compound, space group, method, atomic volume [Å³/atom]
Al2CaSiSn, #156, r2SCAN+SOC, 23.5